First-principles data

DFT-r2SCAN predicts that orthorhombic CaCu₂Zn₁₀ [Fmmm] has an absorption of a small sphere in water (400 to 700 nm) of 12 μm²/μm³ and an absorption of a small sphere in water (700 to 1350 nm) of 2.8 μm²/μm³. DFT-r2SCAN predicts that CaAlGe [P63/mmc] has a states at the Fermi level per eV per atom of its element (Ca 3d) of 0.28, a states at the Fermi level per eV per atom of its element (Al 3p) of 0.14, a states at the Fermi level per eV per atom of its element (Ge 4s) of 0.019 and a states at the Fermi level per eV per atom of its element (Ge 4p) of 0.084.